Calculated properties

anatase TiO2 with 1 Er for Ti and 1 Ta for Ti in 16 formula units, lowest arrangement found, stress-free, space group P1 / r2SCAN+rVV10 (remark: not checked against measurements) / ⟨Ti–X⟩ bond length 1.948 Å / minimum first-shell bond length R_min of Ti 1.827 Å / effective coordination number (ECN) of titanium 5.8 / maximum displacement of titanium atoms from their ideal sites 0.14 Å / ⟨Ta–X⟩ bond length 1.964 Å / minimum first-shell bond length R_min of Ta 1.937 Å
(Ca, Zr) co-substituted perovskite BaTiO₃ (6 Ca on Ba sites and 6 Zr on Ti sites per 8 formula units), one SQS, stress-free, space group Cc / r2SCAN+rVV10 (remark: not checked against measurements) / ⟨Ti–X⟩ bond length 1.932 Å / minimum first-shell bond length R_min of Ti 1.809 Å / effective coordination number (ECN) of titanium 4.9 / maximum displacement of titanium atoms from their ideal sites 0.24 Å / maximum displacement of oxygen atoms from their ideal sites 0.68 Å